{"formula": "MgZnO2", "sg": "Pmc21", "case": "sulfur at the oxygen position, ordered alloy structure, 2a position with a local environment of 2 Mg and 2 Zn, site–neighbour distances averaging 1.98 Å", "xc": "DD-RSH-CAM", "distance from the S atom to its nearest neighbour, O (charge +4) [Å]": 1.58, "displacement of the S atom from the lattice site (charge +4) [Å]": 1.67, "distance from the S atom to its nearest neighbour, O (charge +2) [Å]": 1.68, "displacement of the S atom from the lattice site (charge +2) [Å]": 0.48, "distance from the S atom to its nearest neighbour, Zn (charge 0) [Å]": 2.25, "displacement of the S atom from the lattice site (charge 0) [Å]": 0.02}